Calculated properties

| Crystal | Space group | Functional | Result |
|---|---|---|---|
| triclinic C₁₄H₁₄N₂O₂S₂ | P1̄ | r2SCAN+rVV10 | electrons per atom (filled shells, C 2p) 2.8; band centre from the valence band top (filled shells, C 2p) -4.73 eV; electrons per atom (filled shells, H 1s) 0.7; band centre from the valence band top (filled shells, H 1s) -5.83 eV; electrons per atom (filled shells, O 2p) 4.8; band centre from the valence band top (filled shells, O 2p) -4.08 eV |
| Sm3CuSnS7 | P63 | r²SCAN | elastic constant (C11) 114 GPa; elastic constant (C12) 37.9 GPa; elastic constant (C13) 50.1 GPa; elastic constant (C33) 63.2 GPa; elastic constant (C44) 33.0 GPa |